| formula | space group | system | functional | migration barrier for Al by vacancies along the easiest path [eV] |
|---|---|---|---|---|
| LaNiAl6 | P4/mmm | ion: Al, by: vacancy, directions: 1 | r2SCAN (on a learned potential's structures, which DFT didn't relax again where its forces were small, with any size correction from that potential's own relaxations) | 0.82 |